{"formula": "O-WF5*-bearing amorphous Al2O3 surface with 7.2 OH per nm², made by O-H* + WF6 → O-WF5* + HF", "case": "reaction WF5* + H2 → WHF4* + HF, 1.11 nm² of surface per supercell", "xc": "r2SCAN+rVV10", "remark": "one patch of a glass that a learned potential made; the precursor's own reaction is doubtful; the slab has a lower form", "length of the W-H bond created by the reaction, measured in the product [Å]": 1.69}